formula, symmetry, case, method, remark, result
monoclinic Ta₃Nb₃As₃Sb₂P, C2, "biaxial ε_∥ = -0.75%, (001) plane", DFT-r2SCAN, -, "strain energy E_s 2.487 meV per atom; average in-plane normal stress (+ tensile, − compressive) -2.924 GPa"
cubic MgNiCuZn, F4̄3m, at 7.5 GPa, DFT-r2SCAN, -, atomic volume 12 Å^3/atom
monoclinic PbCdSn₂Se₄, C2/m, -, PET-OMat-S (machine-learned potential), -, atomic volume 27 Å^3/atom
rhombohedral SnB₂TiS₆, R3̄, "biaxial ε_∥ = +1%, (0001) plane", DFT-HSE06, -, cell parameter a 6.040 Å; lattice parameter c 19.36 Å; D_calc 3.099 g/cm3; average nearest-neighbor distance 1.987 Å; shortest S–X distance (X in the first shell) 1.815 Å; longest S bond length in the first coordination shell 1.815 Å
monoclinic Fe₅Ga, C2/m, -, optB88-vdW, -, net magnetic moment μ 1.9 μB per atom
orthorhombic HfSi₂GeS₈, Cmm2, -, DFT-r2SCAN, -, D_calc 4.042 g/cm3; average nearest-neighbor distance 2.296 Å; cell parameter a 8.084 Å; b 8.123 Å; lattice parameter c 7.055 Å
InAl5As3P3, P3m1, -2% biaxial strain in the (0001) plane, DFT-HSE06, -, atomic volume 22 Å^3/atom
hexagonal RbZnP, P6̄m2, -, DFT-PBEsol, doubtful, low-frequency dielectric constant 12
tetragonal Rb₂TeO₂F₄, I4/m, uniaxially strained by -0.8% along [001], SevenNet-l3i5 (machine-learned potential), -, strain energy E_s 0.075 meV per atom; uniaxial tensile stress (negative in compression) -0.138 GPa
TiTa3Si2, Fmm2, +1.5% biaxial strain in the (001) plane, TPSS, -, theoretical band gap 0.0 eV
tetragonal MgMoNi₂C, P4/mmm, -, DFT-r2SCAN, -, wavenumber of the lowest-lying optical phonon at the Brillouin zone centre (negative if imaginary) 113.2 1/cm
trigonal Ni₂CuAl₃, P3̄m1, same cell size and shape as Pd₂CuAl₃, DFT-r2SCAN, without LO-TO splitting, ω_max(Γ) 271 1/cm
orthorhombic Ag₂HgSiS₂Se₂, Fmm2, -, DFT-PBEsol, -, modulus of rigidity (Hill average) 16.28 GPa; Young's modulus (Voigt–Reuss–Hill average) 44.88 GPa; VRH Poisson's ratio 0.378; longitudinal sound velocity v_l (polycrystalline) 3.744 km/s; aggregate shear-wave velocity V_S 1.658 km/s; Debye temperature from elastic constants 194.9 K
rhombohedral Sr₂PtZn, R3m, -, DFT-PBEsol, -, ρ(300 K) 17 μΩ cm
trigonal HfZrS₂Te₂, P3̄m1, "biaxial ε_∥ = +0.5%, (0001) plane", DFT (LDA), -, "density of states N(E) averaged over approximately E_F ± 0.2 eV 0.313 states/eV per atom; strain energy E_s 0.223 meV per atom; average in-plane normal stress (+ tensile, − compressive) 0.539 GPa"
tetragonal Rh₂Fe₃, I4/mmm, -, DFT (LDA), -, density of states N(E) averaged over approximately E_F ± 0.2 eV 1.197 states/eV per atom; electron spin polarization in an energy window around E_F -41.94 %; largest on-site spin moment 3.000 μB